With PBEsol, we obtain for a neutral Co-on-Fe antisite (site 5 of 5) in Fe7CoB4 [Amm2] (36-atom cell, from the pure elements) a formation energy E_f of 0.13 eV.
With r²SCAN, we obtain for a neutral Rh-on-Sb antisite (RhSb) (5-fold site) in La₂YRh₄Sb₃ [P-4m2, No. 115] (30-atom supercell, referenced to the pure elements) a formation energy E_f of 1.97 eV.
Calculations on a neutral Ta vacancy (site 3 of 3) in TiTa3NbC5 [Cm] (30-atom cell, from the pure elements) with optB88-vdW (remark: doubtful: it includes the strain energy of another functional's geometry) yield a formation energy E_f of 4.60 eV.
With SevenNet-0 (machine-learned potential), we obtain for a neutral Ag-on-Sr antisite (AgSr) in SrYAgSe₃ [P2₁/m, No. 11] (24-atom supercell, referenced to the pure elements) a formation energy E_f of 4.32 eV.
Calculations on a neutral vacancy on the Pd sublattice (VPd) (site 2 of 4) in Ta₂CrPd₉ [P4/mmm, No. 123] (24-atom supercell, referenced to the pure elements) with PET-OMat-S (machine-learned potential) yield a formation energy E_f of 2.37 eV.
Calculations on a neutral N vacancy (site 4 of 4) in SrMg3SnN4 [Cm] (27-atom cell, from the pure elements) with HSE06 (remark: doubtful: it includes the strain energy of another functional's geometry) yield a formation energy E_f of 2.66 eV.
With PBEsol, we obtain for a neutral N vacancy (next to 3 Ge and 1 In) in Zn3In2Ge3N8 [Cmm2] (32-atom cell, from the pure elements) a formation energy E_f of 1.83 eV.
Calculations on a neutral Pd interstitial (Pdᵢ) in KGdPdO₃ [C2/m, No. 12] (36-atom supercell, referenced to the pure elements) with SevenNet-0 (machine-learned potential) yield a formation energy E_f of 1.85 eV.
With PET-OMat-S (machine-learned potential), we obtain for a neutral vacancy on the As sublattice (VAs) in Ga₃AlP₂As₂ [Fmm2, No. 42] (32-atom supercell, referenced to the pure elements) a formation energy E_f of 3.09 eV.
Calculations on a neutral Sb-on-Te antisite (site 1 of 3) in a sheet of Sb4SeTe5 (20-atom cell, from the pure elements) with PET-OMAD-S (machine-learned potential) yield a formation energy E_f of 0.57 eV.
Calculations on a neutral Ca-on-Cu antisite (CaCu) (4-fold site) in Ca₂Cu₃ZnGe₄ [P-4m2, No. 115] (30-atom supercell, referenced to the pure elements) with HSE06 (remark: doubtful: it includes the strain energy of another functional's geometry) yield a formation energy E_f of 1.19 eV.
With PET-MAD-S 1.6 (machine-learned potential), we obtain for a neutral Ag vacancy in Sc2PdAg [Fm-3m] (32-atom cell, from the pure elements) a formation energy E_f of 1.03 eV.
Calculations on a neutral Ir vacancy (site 3 of 4) in ZrTa3Ir4Si4 [Pm] (24-atom cell, from the pure elements) with vdW-DF-cx (remark: doubtful: it includes the strain energy of another functional's geometry) yield a formation energy E_f of 2.89 eV.
With r²SCAN, we obtain for a neutral Al interstitial (Alᵢ) in LaRuPd₂Al₄ [R-3m, No. 166] (32-atom supercell, referenced to the pure elements) a formation energy E_f of 0.62 eV.
With r²SCAN, we obtain for a neutral Rh-on-Co antisite (RhCo) in Ti₄RhCo [P4/mmm, No. 123] (24-atom supercell, referenced to the pure elements) (remark: doubtful) a formation energy E_f of -1.16 eV.
Calculations on the neutral H interstitial (Hᵢ) in RuCuAl₃ [I4mm, No. 107] (25-atom supercell, referenced to the pure elements) with r²SCAN yield a formation energy E_f of 0.78 eV.
With r²SCAN, we obtain for a neutral Co-on-Cr antisite (CoCr) in Cr₃Co [Pm-3n, No. 223] (32-atom supercell, Cr-rich conditions) (remark: doubtful) a formation energy E_f of -1.05 eV.
Calculations on a neutral P-on-Ge antisite in CaRh2GeP [I4mm] (25-atom cell, from the pure elements) with LAK (remark: doubtful: it includes the strain energy of another functional's geometry) yield a formation energy E_f of -0.30 eV.
With revTPSS, we obtain for a neutral Li interstitial in Mg2Ge3O8 [P63mc] (26-atom cell, from the pure elements) (remark: doubtful: it includes the strain energy of another functional's geometry) a formation energy E_f of -0.38 eV.
With GAM, we obtain for a neutral Pt-on-Au antisite (PtAu) in Ca₂PtAu [Amm2, No. 38] (24-atom supercell, referenced to the pure elements) (remark: doubtful: it includes the strain energy of another functional's geometry) a formation energy E_f of -0.38 eV.
Calculations on a neutral Al-on-Ti antisite (AlTi) in Zr₂TiAl₃ [P6₃/mmc, No. 194] (36-atom supercell, referenced to the pure elements) with r²SCAN yield a formation energy E_f of -1.05 eV.
Calculations on a neutral Pt-on-W antisite (PtW) in WPt₅ [R32, No. 155] (24-atom supercell, Pt-rich conditions) with SCAN (remark: doubtful: it includes the strain energy of another functional's geometry) yield a formation energy E_f of -0.10 eV.
With HSE06, we obtain for a neutral vacancy on the In sublattice (VIn) (5-fold site) in RbIn₄ [I4/mmm, No. 139] (25-atom supercell, In-rich conditions) (remark: doubtful: it includes the strain energy of another functional's geometry) a formation energy E_f of 1.22 eV.
Calculations on a neutral Ge-on-Ag antisite (GeAg) in Pd₆Ag₂Ge [P-62m, No. 189] (27-atom supercell, referenced to the pure elements) with PBEsol yield a formation energy E_f of -1.53 eV.